Simulation summary

Al-site Mg in rhombohedral Al4C3 (6c site at fractional coordinates (0, 0, 0.29), growth optimized for forming this defect) was studied in r2SCAN with HSE06 band edges, where its defect formation energy at mid-gap equals 0.33 eV.
Hf-site Sm in Hf2ON2 [I4/mmm] (under the most favorable growth conditions for the defect) was studied in r2SCAN with HSE06 band edges (remark: further charges may be stable), where its defect formation energy at mid-gap equals 2.28 eV.